Calculated properties

## Nb3Co3Ni5 (space group Cm)
DFT-PBEsol results
remark: doubtful: it includes the strain energy of another functional's geometry
E_mix (ref. Nb3Co8 and Nb3Ni8, both C2/m): 14.21 meV per atom

## (110) zincblende SnC surface (space group F-43m), 7.1 Å slab, dangling bonds saturated with H
PET-MAD-S 1.6 (machine-learned potential) results
E_surf with the bulk solid and H2 molecules as reference states: -0.086 J/m²

## CoNiB2 (space group Amm2), C_B defect (next to 2 B), 25% C-doped
TPSS results
remark: doubtful: the average over energy may be far from the value at the Fermi level itself, and can even change the other way
electronic density of states near the Fermi level (within about 0.4 eV): 0.471 states/eV per atom

## beta-GaAlO3
PET-OMat-S (machine-learned potential) results
average volume per atom: 10.2 Å³/atom

## Pd3Cu (space group I4/mmm)
DFT-r2SCAN results
remark: doubtful
electronic density of states near the Fermi level (within about 0.4 eV): 0.969 states/eV per atom

## (11-20) NiMoP2 surface (space group P6_3/mmc), t_film = 8.3 Å
DFT-r2SCAN results
remark: doubtful: it includes the strain energy of another functional's geometry
surface energy: 2.12 J/m²

## MgCdZn2O4 (space group Amm2), (010) surface, 3.9 Å film
SevenNet-l3i5 (machine-learned potential) results
surface energy: 2.30 J/m²

## SnBiSbTe4 (space group R3m), 2D slab, 1-layer
rev-vdW-DF2 results
formation energy from the elements: -0.17 eV/atom